Simulation summary

compound & case & functional & bond order (Wiberg) of the Si–N linkage to the departing fragment & IAO partial charge of the central Si [e] & IAO charge on the leaving N [e] & Si-O Wiberg bond order (forming bond) \\
\hline
first transition state in the aqueous cleavage of the Si-N bond of Si(CH3)2(NH2)-NHSiH3 (a cluster model of SiCN) by acid hydrolysis with H3O⁺ & 3 further explicit waters, etchant at 1 mol/L, associative path; at this point: Si-O forms and 2 H transfers & ωB97M-V/SMD//B3LYP-D4 & 0.78 & 1.58 & -1.17 & 0.51 \\